AlCaMgN₄P [#144]; r2SCAN; magnetization M: 0.00 μB per atom
O₂₄SiSr₈Ti₇ [#83]; r2SCAN; magnetization M: 0.00 μB per atom
Y2CuSi [Amm2]; r²SCAN+rVV10; magnetization M: 0.00 μB per atom
Ta7Se4S9 [R3]; r²SCAN+rVV10; magnetization M: 0.00 μB per atom
Fe2Ge [Pbcm]; r2SCAN; magnetization M: 1.66 μB per atom
AcCu3 [Immm]; r²SCAN+rVV10; magnetization M: 0.00 μB per atom
As₂Be₂Ra [#164]; r2SCAN; magnetization M: 0.00 μB per atom
B₂C₂Nd₂SeTe [#41]; r²SCAN+rVV10 (remark: 4f moments left out); magnetization M: 0.00 μB per atom
Mg₂O₃V [#164]; r²SCAN+U; magnetization M: 0.00 μB per atom
Tl3Si26 [P-3m1]; PBEsol; magnetization M: 0.00 μB per atom
Mo₃S₁₆Se₈W₅ [#5]; HSE06+D3; magnetization M: 0.00 μB per atom
Cu2Ti3O8 [C2/m]; r²SCAN+U; magnetization M: 0.00 μB per atom